DFT results

DFT-PBEsol run on Hf₂VSi₂ (P4/mbm, no. 127) finished: density of electronic states g(E) within roughly 0.2 eV on either side of the Fermi level = 0.508 states/eV per atom
TASK run on Hf₄MgC₂As (P6̄m2, no. 187), uniaxial [0001] strain of -0.8% finished: density of electronic states g(E) within roughly 0.2 eV on either side of the Fermi level = 0.451 states/eV per atom
LAK run on CuRhAl4 (Cmmm) finished: density of electronic states g(E) within roughly 0.2 eV on either side of the Fermi level = 0.119 states/eV per atom
DFT (LDA) run on Hf₂FeCd (P4/mmm, no. 123) finished: density of electronic states g(E) within roughly 0.2 eV on either side of the Fermi level = 0.988 states/eV per atom, mean Fermi speed = 2.894 10⁵ m/s
PBEsol+SOC run on FeMn (Pmma, no. 51) (remark: doubtful) finished: density of electronic states g(E) within roughly 0.2 eV on either side of the Fermi level = 1.188 states/eV per atom
DFT-r2SCAN run on Zr₂GeAs₃ (P4̄m2, no. 115) finished: density of electronic states g(E) within roughly 0.2 eV on either side of the Fermi level = 0.306 states/eV per atom
DFT-PBEsol run on C40 TiSi2 (P6222), +2% biaxial strain in the (10-10) plane, other dimensions held finished: density of electronic states g(E) within roughly 0.2 eV on either side of the Fermi level = 0.415 states/eV per atom, strain-induced change in total energy = 13.32 meV/atom, mean in-plane normal stress in the tension-positive convention = 7.646 GPa
BEEF-vdW run on Co₇Pt (P6̄m2, no. 187) finished: density of electronic states g(E) within roughly 0.2 eV on either side of the Fermi level = 0.857 states/eV per atom, spin polarization near the Fermi level = -65.41 %, maximum local spin moment = 1.697 Bohr magnetons
DFT (LDA) run on Hf5Bi4 (I4/m), -0.8% biaxial strain in the (001) plane finished: density of electronic states g(E) within roughly 0.2 eV on either side of the Fermi level = 1.076 states/eV per atom
DFT-r2SCAN run on RuPt (P4/mmm, no. 123), strained +2.25% in shear between [001] and [100] finished: density of electronic states g(E) within roughly 0.2 eV on either side of the Fermi level = 1.335 states/eV per atom, mean Fermi speed = 4.857 10⁵ m/s, strain-induced change in total energy = 4.985 meV/atom, shear stress τ = 4.806 GPa
DFT-r2SCAN run on HfTaSi (P6̄2m, no. 189), constrained to the HfMoSi lattice finished: density of electronic states g(E) within roughly 0.2 eV on either side of the Fermi level = 0.844 states/eV per atom
DFT-PBEsol run on IrNi₃ (C2/m, no. 12) finished: density of electronic states g(E) within roughly 0.2 eV on either side of the Fermi level = 1.556 states/eV per atom, mean Fermi speed = 2.142 10⁵ m/s, spin polarization near the Fermi level = -14.73 %, maximum local spin moment = 0.534 Bohr magnetons